Simulation summary

YTiGe [P4/nmm] was studied in r²SCAN, where its elastic shear modulus equals 61 GPa and its elastic modulus equals 149 GPa. 2H-LaBr2 [P63/mmc] was studied in r²SCAN+rVV10, where its elastic shear modulus equals 11 GPa and its elastic modulus equals 29 GPa. Within r²SCAN, GdTiGe (gadolinium titanium germanide) [I4/mmm] is found to have an elastic shear modulus of 57 GPa and an elastic modulus of 141 GPa. LiGe3SbTe5 [R3m] was studied in r²SCAN+rVV10, where its elastic shear modulus equals 21 GPa and its elastic modulus equals 53 GPa. Cr2Be3Si (chromium beryllium silicide) [Cmcm] (spin-paired calculation) was studied in r²SCAN, where its elastic shear modulus equals 169 GPa and its elastic modulus equals 397 GPa. UW3N6 (uranium tungsten nitride) [P6_3/mcm] was studied in r²SCAN, where its elastic shear modulus equals 157 GPa and its elastic modulus equals 389 GPa. GdScSi (gadolinium scandium silicide) [I4/mmm] was studied in r²SCAN, where its elastic shear modulus equals 52 GPa and its elastic modulus equals 128 GPa. the Zr-Pd-Sn compound Zr2Pd2Sn [P4_2/mnm] was studied in r²SCAN, where its elastic shear modulus equals 54 GPa and its elastic modulus equals 143 GPa. Within r²SCAN, L21 Cu2ZrAl is found to have an elastic shear modulus of 55 GPa and an elastic modulus of 147 GPa. Within GGA-PBE, V3Cr2C2H4 [I4/mmm] is found to have an elastic shear modulus of 118 GPa and an elastic modulus of 293 GPa. Zr2AlN MAX phase was studied in r²SCAN, where its elastic shear modulus equals 104 GPa and its elastic modulus equals 254 GPa. the U-V compound U2V [P6/mmm] was studied in r²SCAN, where its elastic shear modulus equals 144.6 GPa and its elastic modulus equals 341 GPa. AlB2-type VB2 was studied in r²SCAN, where its elastic shear modulus equals 256 GPa and its elastic modulus equals 597 GPa. Experimentally, it has a Young's modulus of 510 GPa. RbC6F [P3m1] was studied in r²SCAN+rVV10, where its elastic shear modulus equals 61 GPa and its elastic modulus equals 149 GPa. the Ni-Pd-Be compound NiPd2Be2 [I4/mmm] was studied in r²SCAN, where its elastic shear modulus equals 86 GPa and its elastic modulus equals 224 GPa. Within GGA-PBE, YPt2B2 (yttrium platinum boride) [C2/c] (spin-paired calculation) is found to have an elastic shear modulus of 59 GPa and an elastic modulus of 158 GPa. Within GGA-PBE, NdIr2B2 (neodymium iridium boride) [Fddd] is found to have an elastic shear modulus of 52 GPa and an elastic modulus of 143 GPa. Within GGA-PBE, Cs2NaYCl6 (cesium sodium yttrium chloride) [Fm-3m] is found to have an elastic shear modulus of 9.8 GPa and an elastic modulus of 25 GPa. Within r²SCAN, LaCu4Zn [P-6m2] is found to have an elastic shear modulus of 34.4 GPa and an elastic modulus of 92.7 GPa. the Ba-Ga-Sn compound BaGaSn [P6_3/mmc] was studied in r²SCAN, where its elastic shear modulus equals 28 GPa and its elastic modulus equals 68 GPa. CaRuGe4 (calcium ruthenium germanide) [I4/mcm] was studied in r²SCAN, where its elastic shear modulus equals 48 GPa and its elastic modulus equals 117 GPa. NaAuO2 (sodium gold oxide) [C2/m] was studied in r²SCAN+rVV10, where its elastic shear modulus equals 34 GPa and its elastic modulus equals 88 GPa. Within r²SCAN, Ni2PdP (nickel palladium phosphide) [Cmcm] is found to have an elastic shear modulus of 68 GPa and an elastic modulus of 183 GPa. Within r²SCAN, MgPdPtAg [F-43m] is found to have an elastic shear modulus of 29 GPa and an elastic modulus of 82 GPa.